Computed values

Q: What does transition-state theory on ωB97M-V//r2SCAN+rVV10 give for the reaction Mo(C6H6)(C6H6·H)* + H2 → Mo(C6H6·H)(H2)* + C6H6 (with further changes of bonds, with the co-reactant's H-H bond parted) on amorphous SiO2 with 4.1 OH per nm², carrying the product of O-H* + Mo(C6H6)2 → O-Mo(C6H6)(C6H6·H)* (in-plane cell area 1.45 nm², pressure of the gas 10 Pa) (remark: not checked against measurements; a lower path may exist; from a constrained structure, not a true saddle; one patch of a glass that a learned potential made; other bonds change too; the precursor's own reaction is doubtful; the slab has a lower form; with estimated vibrations)?
A: The log₁₀ of the net reaction rate per surface site (s⁻¹) at 150 °C, side reactions ignored is -11.1, the log₁₀ of the net reaction rate per surface site (s⁻¹) at 250 °C, side reactions ignored is -8.4, the log₁₀ of the net reaction rate per surface site (s⁻¹) at 350 °C, side reactions ignored is -6.5 and the log₁₀ of the net reaction rate per surface site (s⁻¹) at 450 °C, side reactions ignored is -5.1.

Q: What does transition-state theory on HSE06-D3(BJ)//r2SCAN+rVV10 give for the reaction [C2H3O2]* + WF6 → F* + [C2H3O2]WF5 at a full inhibitor layer of acetic acid (bound by AcOH + NH2* → C2H3O2* + NH3; 4.3 per nm²) on amorphous Si3N4 with 4.3 NH2 and 4.3 NH per nm² (1.16 nm² cell, gas at 10 Pa) (remark: not checked against measurements; a higher saddle may lie on the way; from a constrained structure, not a true saddle; its edge-sharing tetrahedra may be unusually reactive; one patch of a glass that a learned potential made; the by-product is still bonded; the slab has a lower form; with estimated vibrations)?
A: The log₁₀ of the net reaction rate per surface site (s⁻¹) at 250 °C, side reactions ignored is -10.7, the log₁₀ of the net reaction rate per surface site (s⁻¹) at 400 °C, side reactions ignored is -8.4 and the log₁₀ of the net reaction rate per surface site (s⁻¹) at 550 °C, side reactions ignored is -6.9.

Task: estimate the transition-state theory on optB88-vdW//r2SCAN+rVV10 result for the reaction Ru(tmm)(CO)3 → C7H5O3Ru* + H* (by C-H scission; Ru(tmm)(CO)3 = tricarbonyl(trimethylenemethane)ruthenium) at a full inhibitor layer of 1,2,4-triazole (bound by triazole → C2H3N3*; 3.8 per nm²), less one molecule per cell, on clean (0001) surface of ruthenium (in-plane cell area 1.57 nm², pressure of the gas 10 Pa) (remark: not checked against measurements; assumes that the H is carried off; from a constrained structure, not a true saddle; the inhibitors move aside, over an unknown barrier; the top may be a constrained point on the way into the layer; with estimated vibrations).
Answer: log₁₀ of the net reaction rate per surface site (s⁻¹) at 150 °C, side reactions ignored 4.2, log₁₀ of the net reaction rate per surface site (s⁻¹) at 250 °C, side reactions ignored 4.2 and log₁₀ of the net reaction rate per surface site (s⁻¹) at 350 °C, side reactions ignored 4.0

Task: estimate the transition-state theory on rev-vdW-DF2//r2SCAN+rVV10 result for the reaction Mo(CO)6 → Mo(CO)5* + CO at a full inhibitor layer of hexafluoroacetylacetone (enol) (bound by Hhfac + OH* → C5HO2F6* + H2O; 2.7 per nm²) on amorphous Al₂O₃ with 7.2 OH/nm² (in-plane cell area 1.11 nm², pressure of the gas 10 Pa) (remark: not checked against measurements; from a constrained structure, not a true saddle; one patch of a glass that a learned potential made; the final products' energy is unknown; the slab has a lower form; with estimated vibrations).
Answer: log₁₀ of the net reaction rate per surface site (s⁻¹) at 150 °C, side reactions ignored -82.1, log₁₀ of the net reaction rate per surface site (s⁻¹) at 250 °C, side reactions ignored -66.4 and log₁₀ of the net reaction rate per surface site (s⁻¹) at 350 °C, side reactions ignored -55.8

Q: What does transition-state theory on optB88-vdW//r2SCAN+rVV10 give for the reaction Ru(tmm)(CO)3 → Ru(tmm)(CO)3* (between the inhibitors; Ru(tmm)(CO)3 = tricarbonyl(trimethylenemethane)ruthenium) at a full inhibitor layer of (dimethylamino)trimethylsilane (bound by SiMe3(NMe2) → SiC5H14N* + ½ H2; 2.0 per nm²) on clean (110) surface of tungsten (in-plane cell area 1.48 nm², pressure of the gas 10 Pa) (remark: not checked against measurements; from a constrained structure, not a true saddle; the top may be a constrained point on the way into the layer; with estimated vibrations)?
A: The log₁₀ of the net reaction rate per surface site (s⁻¹) at 150 °C, side reactions ignored is -17.4, the log₁₀ of the net reaction rate per surface site (s⁻¹) at 250 °C, side reactions ignored is -14.4 and the log₁₀ of the net reaction rate per surface site (s⁻¹) at 350 °C, side reactions ignored is -12.3.